r²SCAN predicts that an atomically thin sheet of gallium monoselenide (GaSe) has an ionization potential of 5.76 eV.
PBEsol predicts that an atomically thin sheet of WSeTe (uniaxially strained by +1% along a shortest lattice vector, transverse dimensions unchanged) has an ionization potential of 4.87 eV.